DFT results

compound; symmetry; system; theory; result; measured
CaY2Te4; P2/m; -; r2SCAN+rVV10; "density 5.04 g/cm³; energy above competing phases 13 meV/atom; cohesive energy 4.72 eV/atom"; -
Ge3Cl4F4; C2, no. 5; -; r2SCAN+rVV10; "density 3.04 g/cm³; energy above competing phases 33 meV/atom; cohesive energy 3.61 eV/atom"; -
CrLi3O2F2; R-3m, no. 166; -; r2SCAN+U; "density 3.53 g/cm³; energy above competing phases 2 meV/atom"; -
PaH2; Fm-3m, no. 225; NM calculation; r2SCAN meta-GGA; "density 10.58 g/cm³; cohesive energy 3.87 eV/atom; states at Fermi level 2.478 per eV per atom"; -
MnP-type VS; -; -; DFT (PBEsol); "density 5.30 g/cm³; states at Fermi level 0.93 per eV per atom"; VS (phase not stated): density 4.89 g/cm³
BaMg2Al2; I4/mmm; -; r2SCAN meta-GGA; "density 2.89 g/cm³; energy above competing phases 26 meV/atom; cohesive energy 2.69 eV/atom; states at Fermi level 0.46 per eV per atom"; -
BiSbI4Cl2; C2/m, no. 12; -; r2SCAN+D4; "density 4.78 g/cm³; energy above competing phases 47 meV/atom"; -
Pb2InYb2; P4/mbm, no. 127; -; r2SCAN meta-GGA; "density 9.99 g/cm³; cohesive energy 2.92 eV/atom; states at Fermi level 0.759 per eV per atom"; -